When TiO2-terminated tetragonal SrTiO3(001), initially clean, with 7.4 HBr nm⁻² adsorbed (surface area of 1.21 nm² per cell) is calculated with r²SCAN+rVV10 (remark: a rebuilt layer, which a real surface needn't reach), the mean Ti–O back-bond length before modification, for back bonds that stay intact, surface Ti bonded to 1 of the added Br is 1.929 angstrom and the dbb(Ti–O), mean over intact back bonds, after modification, surface Ti bonded to 1 added Br is 1.984 angstrom.
We ran HISS on interstitial H near the interface of Al2SiO5 on GaN(0001) (2.8 Å into the amorphous Al2SiO5 from interface 2, the N face, (000-1), of GaN against Al2SiO5, bonded to 1 O at charge +1, bonded to 1 Al at charge -1) (remark: one site in one model; its depth differs with its charge; the same calculation in HSE06 missed its lab check) and found that its ε(+1/-1) − E_VBM, GaN is 3.98 eV.